Simulation summary

Formula & Symmetry & Case & Theory & Remark & Result \\
\hline
CaMgPt2Si2(10-11) surface & #164 & half a layer of Mg termination above Pt & r²SCAN & - & work function 3.8 eV \\
huntite-type holmium aluminum borate & - & silicon at the boron position (Si_B), lattice site 9e (0.44, 0, 0.5), growth environment where the defect forms most readily & r²SCAN with HSE06 band edges & further charges may be stable & ΔHf (EF = E_VBM + Eg/2) 1.34 eV \\
2H-zinc(II) selenide(21-30) surface & - & ZnSe termination above ZnSe & r²SCAN & - & Δz of surface Zn (positive away from the slab center) -0.56 Å; Δz of surface Se (positive away from the slab center) 0.13 Å \\
lanthanum orthoantimonate(11-2) surface & #14 & half a layer of O termination above O, 2 O, half a layer of O and Sb2O, from the bulk band edges & r²SCAN & - & electron affinity 3.3 eV \\